Crystal, System, Method, Remark, Absolute height of the 1st of 4 peaks in the oxygen K-edge absorption spectrum [Mb], "O K-edge XANES peak height (absolute cross section, 2nd of 4 peaks) [Mb]", O K-edge XANES peak cross-section (peak 3 of 4) [Mb], O K-edge absorption cross section at the 4th of 4 peaks [Mb]
non-crystalline InGaZnO₄, "O atom (neighbours Ga at 1.85 Å (which has 4 O), In at 2.05 Å (5 O), Zn at 2.09 Å (5 O); 2.68 Å from the defect) at an O vacancy (charge +2; the missing O was bonded to 1 In, 1 Ga and 1 Zn; nearest metals Ga at 2.3 Å, In at 2.5 Å, Zn at 2.7 Å, Ga at 2.7 Å and Ga at 3.2 Å), smeared by 1 eV, energy axis anchored to the peak position measured for ZnO", LAK with a full core hole on r2SCAN geometries, not checked against measurements; a learned potential made the glass, 0.85, 0.85, 0.69, 0.47